With r2SCAN+U+rVV10, we obtain for monoclinic RbTlCoI₄ (space group P2₁/m) an average Rb Bader charge of 0.83 e, an average Tl Bader charge of 0.65 e, an average Co Bader charge of 0.86 e and an average I Bader charge of -0.59 e.
Calculations on triclinic C₁₀H₈BrN₃O₂ (space group P1̄) with r2SCAN+rVV10 yield a modulus of rigidity (G) of 5.7 GPa, a Young's modulus (Y) of 14.9 GPa, a Poisson's ratio of 0.31, a D_calc of 1.90 g/cc, a bulk modulus (K) of 12.3 GPa and an elastic anisotropy (universal index) of 5.0.